Simulation summary

surface reaction TiCl4(ads) + SiI3(ads) → TiCl3(ads) + SiClI3(ads) on Si-terminated C54 TiSi2(111); RPBE//rev-vdW-DF2 (remark: this method puts whole depositions too far uphill); energy of reaction with all species adsorbed separately: 0.31 eV
a-SiO2 (4.1 OH/nm²), reaction O-H* + butanal → O-(butanal·H)*, cell footprint 1.45 nm²; rev-vdW-DF2//r2SCAN+rVV10 (remark: not checked against measurements; one patch of a glass that a learned potential made; the slab has a lower form); ΔE, separated reactants → adsorbed products: -0.68 eV
reaction H2* → 2 H* on Si-terminated tetragonal MoSi2(112) precovered with 3.2 CH per nm², 1.24 nm² of surface per periodic cell; optB88-vdW//rev-vdW-DF2 (remark: not checked against measurements); energy of reaction with all species adsorbed separately: -1.32 eV
dissociation of adsorbed cyclo[C(CH3)CH2CH2CH2CH] into cyclo[C(CH3)CH2CH2CHCH]* and H* on Ir(211); rev-vdW-DF2 (remark: not checked against measurements); energy of reaction with all species adsorbed separately: -0.64 eV